Simulation summary

r2SCAN gives garnet-type Ca$_{3}$Ge$_{3}$V$_{2}$O$_{12}$ a volume of 11.7 Å³/atom.
r2SCAN predicts that ScGaHfO$_{5}$ in Cc has a volume of 11.3 Å³/atom.